Computed values

CuBe2AlTe4 [I-42m] by strained cells' levels (r2SCAN, without spin-orbit coupling) => electron DP constant 1.6 eV
CrBaTeO<sub>6</sub> [C2] by r2SCAN+U => formation energy per atom -2.1 eV/atom